First-principles data

According to revPBE, ZrHfC (R3m) has a density of states within about 0.2 eV of the Fermi level of 0.504 states/eV per atom and a mean Fermi velocity of 3.913 10⁵ m/s.